Simulation summary

Task: estimate the HSE06 result for the ZrPd₂Cu(001) surface [Pmmn] (slab thickness = 9.7 Å) (remark: doubtful: it includes the strain energy of another functional's geometry).
Answer: surface energy γ 1.90 J m-2

Q: What does rev-vdW-DF2 give for Bi_Ge (4-fold site) in Ba₂AuIn₄Ge₃ [C222] (site fraction 1/9) (remark: doubtful: it includes the strain energy of another functional's geometry)?
A: The substitution energy is 0.19 eV.

Task: estimate the vdW-DF3-opt2 result for a 2D slab of HfZr₂Se₃Te₃.
Answer: DOS near EF (about ±0.4 eV) 0.202 states/eV per atom

Q: What does PET-OMAD-S (machine-learned potential) give for CuAg₃Ge₂S₆ [P1]?
A: The V/N is 20.6 Å3/atom.

Task: estimate the PBEsol result for HfTiSi₂ [C2].
Answer: S-wave velocity of the polycrystalline material 3.602 km s⁻¹ and ΘD (elastic) 475.5 K

Q: What does PBEsol give for Ca₄PbGeO₈ [Cmmm] (remark: doubtful: it relaxed to a cell whose proportions differ from the given one's by over 8%)?
A: The E_f is -2.27 eV/atom.

Q: What does mBEEF give for Hg_Al (next to 3 Ir, 2 Ni and 3 Rh) in IrRhNiAl₃ [P3m1] (site fraction 1/18)?
A: The DOS near EF (about ±0.4 eV) is 0.488 states/eV per atom.

Task: estimate the PBEsol result for Ti2Ge [I4/mcm].
Answer: V/N 15.8 Å3/atom

Q: What does rVV10 give for Te_Br⁰ in Sr₂TeBr₂ [R-3m] (cell size N_atoms = 35)?
A: The total magnetic moment per cell is 1 μ_B and the maximum spin magnetic moment on a single atom is 0.542 μ_B.

Q: What does PBEsol give for C substituting for N (site 5 of 7) in In2Ga6N7Sb [Pm] (1 in 14)?
A: The DOS near EF (about ±0.4 eV) is 0.086 states/eV per atom.

Task: estimate the r²SCAN result for V_Zr⁰ in Zr₄As₃ [I-43d] (28-atom supercell, Zr-rich conditions).
Answer: formation energy 1.47 eV

Q: What does r²SCAN give for La_Sc⁰ (site 2 of 2) in LaYSc₆ [P-6m2] (24-atom simulation cell, with respect to the elemental phases)?
A: The formation energy is 0.03 eV.

Q: What does TPSS give for Fe_Al (next to 8 Al and 4 W) in W₄PtCuAl₁₀ [I4/mmm] (Fe doping level: 10%)?
A: The DOS near EF (about ±0.4 eV) is 0.552 states/eV per atom, the near-EF spin polarization is -5.38 %, the total magnetic moment per cell is 3.799 μ_B and the maximum spin magnetic moment on a single atom is 2.761 μ_B.

Task: estimate the r2SCAN+SOC result for the Ba₂SrPd(010) surface [Immm] (slab thickness = 6.1 Å) (remark: doubtful: it includes the strain energy of another functional's geometry).
Answer: surface energy γ 0.37 J m-2

Q: What does PBEsol give for Na₉Ta₂VTe₁₂ [P3m1]?
A: The me* is 0.53 m_0.

Task: estimate the PBEsol result for MgLaAg₂ [P6₃/mmc].
Answer: bulk modulus B0 64 GPa

Q: What does r²SCAN give for Ge_Al in NiAl₂O₄ (nickel aluminate) [Fd-3m] (site fraction 1/16) (remark: doubtful: the cells may be in different spin or electronic states, so their differences needn't come from the stated change)?
A: The atomic volume change ΔΩ/Ω0 is 1.239 %.

Q: What does HSE06 give for Sr2Cu2ScAlN2 [Imma]?
A: The E_f is -0.47 eV/atom.

Q: What does r²SCAN give for the tetragonal VIr(101) surface (slab thickness = 4.4 Å) (remark: doubtful)?
A: The DOS near EF (about ±0.2 eV) is 1.143 states/eV per atom.

Q: What does r2SCAN+SOC give for V_As⁰ (site 2 of 2) in In₂Al₂NAs₃ [Amm2] (32-atom simulation cell, with respect to the elemental phases) (remark: doubtful: it includes the strain energy of another functional's geometry)?
A: The formation energy is 1.28 eV.

Task: estimate the sX-LDA result for the MgPbSe₂(11-20) surface [R3m] (slab thickness = 8.0 Å).
Answer: electron affinity (EA) 3.22 eV

Task: estimate the r2SCAN+D3(BJ) result for filled beta-Mn-type Mo₃Pd₂N.
Answer: E_f -0.27 eV/atom

Task: estimate the LDA result for Sb_Zr⁰ (17-fold site) in Zr₅Sb₃P [P6₃/mcm] (cell size N_atoms = 36).
Answer: DOS near EF (about ±0.4 eV) 0.569 states/eV per atom

Q: What does r2SCAN+rVV10 give for Pb_Na in CsRbNa₂Se₂ [P4mm] (site fraction 1/8)?
A: The total magnetic moment per cell is 1 μ_B and the maximum spin magnetic moment on a single atom is 0.269 μ_B.